| crystal | space group | theory | remark | mixing enthalpy with respect to P-43m MgCd3S4 and P-43m MgCd3Se4 [meV atom⁻¹] |
|---|---|---|---|---|
| MgCd3Se2S2 | Cmm2 | WC | doubtful: it includes the strain energy of another functional's geometry | 5.793 |